Computed values

r2SCAN run on TiVGa2 (P4/mmm) finished: shortest Ga–Ga bond length = 2.74 Å, closest Ti–V contact distance = 2.74 Å
r2SCAN run on CuMnNi₃ (C2) finished: shortest Ni–Ni bond length = 2.46 Å, closest Mn–Ni contact distance = 2.47 Å, closest Ni–Cu contact distance = 2.49 Å, shortest Cu–Cu bond length = 2.50 Å
r2SCAN run on Ba2Sr2Au (P4/mmm) finished: closest Sr–Au contact distance = 3.15 Å, closest Ba–Au contact distance = 3.24 Å, shortest Ba–Ba bond length = 4.45 Å
r2SCAN run on CrFe₂V₃ (Cmmm) finished: closest V–Fe contact distance = 2.54 Å, closest V–Cr contact distance = 2.55 Å
r2SCAN run on Sr4PdCu3 (Pmm2) finished: shortest Cu–Cu bond length = 2.49 Å, closest Pd–Cu contact distance = 2.61 Å, closest Sr–Cu contact distance = 3.12 Å, closest Sr–Pd contact distance = 3.16 Å
r2SCAN run on Sc4InGaC2 (P-6m2) finished: closest Sc–C contact distance = 2.26 Å, closest Sc–Ga contact distance = 3.05 Å, closest Sc–In contact distance = 3.28 Å
r2SCAN run on Fe₄MoRu (F4̄3m) finished: shortest Fe–Fe bond length = 2.37 Å, closest Fe–Ru contact distance = 2.78 Å, closest Mo–Fe contact distance = 2.78 Å
r2SCAN run on GeNiTe (Pmn2₁) finished: closest Ni–Ge contact distance = 2.40 Å, closest Ni–Te contact distance = 2.52 Å
r²SCAN+rVV10 run on AgBaSb₂Zn (I4̄m2) finished: closest Ag–Sb contact distance = 2.78 Å, closest Zn–Sb contact distance = 2.78 Å, closest Ba–Sb contact distance = 3.62 Å
r²SCAN+rVV10 run on RbKRuBr6 (C2) finished: closest Ru–Br contact distance = 2.49 Å, closest K–Br contact distance = 3.22 Å, closest Rb–Br contact distance = 3.30 Å
r2SCAN run on CCe₂Sc₂Si₂ (I4/mmm) finished: closest Sc–C contact distance = 2.23 Å, closest Ce–C contact distance = 2.59 Å, closest Sc–Si contact distance = 2.97 Å
r2SCAN run on ClK₆O₅P (F4̄3m) finished: closest P–O contact distance = 1.55 Å, closest K–O contact distance = 2.51 Å, closest K–Cl contact distance = 3.71 Å